Computed values

porous methylated silica glass (SiCOH) containing two CH3 groups per three Si (modeled by Si27C18O45H54), one Ar atom | transition-state theory on r2SCAN on r2SCAN+rVV10 geometries (remark: not checked against measurements; the glass is a bond-switching model; may be far too high, as there is hardly a barrier; uncertain by an order of magnitude or more; a real film may be far more permeable; in some cells the top is approximate, as no saddle converged) | log10 P (P in mol m⁻¹ s⁻¹ Pa⁻¹, dilute gas, 25 °C, median of 5 cells): -12.5 | log10 P (P in mol m⁻¹ s⁻¹ Pa⁻¹, dilute gas, 200 °C, median of 5 cells): -12.6 | log10 P (P in mol m⁻¹ s⁻¹ Pa⁻¹, dilute gas, 400 °C, median of 5 cells): -12.5
gas-phase reaction Ru(CH2CHCH2)2(cod) → Ru(CH2CHCH2)(cod) + CH2CHCH2, cod: 1,5-cyclooctadiene | r2SCAN-D4//PBE0-D3(BJ) (remark: not checked against measurements) | reaction enthalpy at 298 K: 221.2 kJ mol⁻¹
gaseous ZrCl3(NHMe), name: trichloro(methylamido)zirconium | binary-encounter-Bethe (BEB) theory on Hartree-Fock orbitals with an ωB97M-V threshold (remark: not checked against measurements; Hartree-Fock's electronic state may differ from DFT's) | maximum total ionisation cross section by electron impact: 17.5 Å² | electron energy E_max at peak ionization cross section: 74 eV
amorphous InGaZnO4 of low density (4.75 g/cm³), Ga atom (bonded to 4 O; 2.42 Å from the defect) at interstitial H (charge +1; as a hydroxyl; nearest metals Ga at 2.4 Å, Zn at 2.5 Å, Zn at 2.7 Å, Zn at 2.7 Å and Zn at 3.2 Å) | LAK on r2SCAN geometries (remark: such values missed their lab check; a learned potential made the glass; the sign means little, as η is near 1) | NQCC C_Q for Ga-71: -18.0 MHz
the reaction HCl* + O* → OH* + Cl* on Al-terminated RuAl(100) | RPBE//rev-vdW-DF2 | activation energy Ea (reference: reactants adsorbed separately): 0.13 eV
CF2 on am-SiO2 with a surface Si-CH3 concentration of 4.1×10¹⁴ cm⁻², coverage 0.69 per nm², reacted: CHF2 (with H from the surface, on C) | r2SCAN+rVV10 (remark: not checked against measurements; one small patch, and a learned potential made the glass; other products may be lower) | ΔE_ads, reactive, from the gas phase (exothermic < 0): -2.80 eV
monoclinic hafnium oxide (P2_1/c), C_O, charge +1, spin 1/2, on the O site with 3 Hf at a mean 2.08 Å, about C1 symmetry, nucleus: Hf with 7 O at 2.05 to 2.24 Å, 3.03 Å from the atom with the most spin | r2SCAN on HSE06 geometries (remark: the isotropic part lacks core polarization) | isotropic component of the ¹⁷⁷Hf hyperfine tensor: 8.17 MHz | ¹⁷⁷Hf dipolar HFC A_dip (A∥ = A_iso + 2A_dip): 0.89 MHz
cubic copper (Cu) (Fm-3m), free-standing [100] nanowire (d = 0.75 nm), 14 atoms in one repeat length | r2SCAN | density of states at the Fermi level: 0.421 states/(eV atom)
cyclo[CCH(O)CH2CH2CHCH](ads) on Ru(10-11) | rev-vdW-DF2 | adsorbate net charge from Bader charge analysis: -0.98 e | change in work function due to adsorption of one adsorbate per 0.93 nm²: -0.97 eV | harmonic ν_max of the adsorbate: 2987 cm^-1
unfunctionalized TiN(100), ordered monolayer of the amine C6H7N (R-NH2 → RNH2*, R = phenyl) | BEEF-vdW on rev-vdW-DF2 geometries (remark: not checked against measurements; a small difference, which magnifies errors) | grafting energy per additional molecule between grafting densities of 3.20 and 3.74 nm⁻² (negative = favourable): -0.3 eV | grafting energy per additional molecule between grafting densities of 3.74 and 4.48 nm⁻² (negative = favourable): 0.0 eV
coherently strained Mo on W(100), 3 ML | r2SCAN+rVV10 (remark: the slab's magnetism may be an artefact) | work function (WF): 3.89 eV | shortest distance between the first layer and substrate W atoms: 2.72 angstrom | mean Bader charge per first-layer atom: 0.10 e | surface-layer spin moment per atom, magnitude, from Hirshfeld analysis: 0.04 Bohr magnetons | εd − EF (top layer): 0.09 eV
amorphous Ga-Zn mixed oxide with a molar Ga-to-Zn ratio of 5:1, O atom (bonded to 3 Ga at 1.84 to 1.96 Å) (the higher in coupling of 2 such), pristine, quenched model 2 | HSE06 on r2SCAN geometries (remark: such values missed their lab check; a learned potential made the glass) | NQCC C_Q for ¹⁷O: 5.36 MHz